Calculated properties

r²SCAN+rVV10 gives a dilute Al solute in orthorhombic palladium diselenide (remark: it replaces Pd; with a chemical potential of -0.94 eV for the replaced atom) a heat of solution with respect to the pure elemental solute of -0.95 eV.
r²SCAN+rVV10 predicts that the (100) facet of MgInBr₃ in Pnma (In-terminated, with Br, Br, Mg, In, Br, Br and Mg beneath, from the bulk band edges) has an electron affinity of 2.72 eV.
HSE gives the point defect P_Si in MgGa₂SiN₄ in I4̄2m a donor level (+/0) above Ev of 4.15 eV and a donor level (+/0) below Ec of 0.05 eV.
r²SCAN predicts that the (100) facet of copper cobalt sulfide (CuCo₂S₄) in Fd3̄m (terminated by 2 S, with 2 Co beneath and, on the other side, Cu-terminated, with 2 S beneath) has a surface energy averaged over both terminations of 0.90 J m⁻² and a mean direction-averaged surface stress (tensile positive) of -0.3 N/m.
r²SCAN+U gives the (001) facet of rubidium vanadyl phosphate (RbVO(PO₄)) in P2₁2₁2₁ (O-terminated, with 2 O beneath, from the bulk band edges) an electron affinity of 3.89 eV.
r²SCAN predicts that the (0001) surface of GdH3 in P-3c1 (ending in 3 H over H) has an average surface stress (fxx + fyy)/2 (positive in tension) of 1.2 N/m.
r²SCAN+rVV10 with HSE06 band edges gives the point defect V_Se in AgInTeSe in I2₁2₁2₁ a no. of unpaired electrons for defect charge +2 of 0.00, a no. of unpaired electrons for defect charge 0 of 0.00 and a no. of unpaired electrons for defect charge -1 of 1.
r²SCAN+U predicts that the (101̄2) facet of SrZnNiF₆ in P3̄1c (terminated by 2 F, with 2 F and ZnNi beneath) has a position of filled surface states above the valence band edge of 0.37 eV, a depth of empty surface states below the conduction band minimum of 0.43 eV and an average surface stress (fxx + fyy)/2 (positive in tension) of 0.7 N/m.
r²SCAN with HSE06 band edges gives the point defect Sn_In in Ra₂In₂O₅ in Ima2 (Wyckoff position 4a (0, 0, 0.5)) a donor level (+/0) above Ev of 1.87 eV and a donor level (+/0) below Ec of 0.01 eV.
HSE gives interstitial H in In2Se3 in Imm2 a donor level (+/0) above Ev of 1.12 eV and a donor level (+/0) below Ec of 0.01 eV.
r²SCAN+rVV10 with HSE06 band edges predicts that the point defect Li_Zn in MgCdZn₂Te₄ in I4̄2m (at the allowed chemical potentials that minimize its formation energy) has a formation energy in the +1 charge state with the Fermi level at the valence band maximum of 1.43 eV, a formation energy in the 0 charge state with the Fermi level at the valence band maximum of 1.04 eV and a formation energy in the -1 charge state with the Fermi level at the valence band maximum of 1.11 eV.
r²SCAN+rVV10 with HSE06 band edges predicts that the point defect Pm_Ag in Ag₃NbSe₂S₂ in Cmm2 (Wyckoff 4c, x = 0.25, y = 0.25, z = 0.5) (remark: further charges may be stable) has a non-4f unpaired-electron count for net charge +2 of 0.00, a non-4f unpaired-electron count for net charge +1 of 1 and a non-4f unpaired-electron count for net charge 0 of 2.